Crystal & Case & Theory & Remark & Harmonic vibrational frequency (intensity-weighted average) [cm⁻¹] \\
\hline
amorphous SiO2 with 4.1 OH per nm² & band of the O-C stretch of CH3 bonded to O (3 modes per cell) at the reacting site after the step O-H* + Si(nPr)(OMe)3 → O-Si(nPr)(OMe)2* + MeOH, 1.5 nm² cell & rev-vdW-DF2 & such values missed their lab check in r2SCAN+rVV10; one small patch, and a learned potential made the glass; the product may have lower forms & 1062 \\